Simulation summary

| compound | system | method | remark | Ge 2p core-electron binding energy shift ΔCEBE referenced to defect-free bulk (initial-state model, mean of 3 atoms at a distance of 2.6 Å from the defect centre) [eV] | Ge 2p core-electron binding energy shift ΔCEBE referenced to defect-free bulk (initial-state model, mean of 3 atoms at a distance of 3.3 Å from the defect centre) [eV] | Ge 2p core-electron binding energy shift ΔCEBE referenced to defect-free bulk (initial-state model, mean of 5 atoms at a distance of 3.9 Å from the defect centre) [eV] | Ge 2p core-electron binding energy shift ΔCEBE referenced to defect-free bulk (initial-state model, mean of 3 atoms at a distance of 4.8 Å from the defect centre) [eV] | Ge 2p core-electron binding energy shift ΔCEBE referenced to defect-free bulk (initial-state model, mean of 2 atoms at a distance of 4.9 Å from the defect centre) [eV] | Ge 2p core-electron binding energy shift ΔCEBE referenced to defect-free bulk (initial-state model, mean of 3 atoms at a distance of 5.5 Å from the defect centre) [eV] |
|---|---|---|---|---|---|---|---|---|---|
| α-Ge | carbon-phosphorus pair (C<sub>Ge</sub>–P<sub>Ge</sub>), expt. lattice, Q = -1 | r²SCAN | such values missed their lab check; one k-point can split like atoms by about 0.3 eV | -0.23 | -0.02 | -0.13 | -0.40 | -0.24 | -0.26 |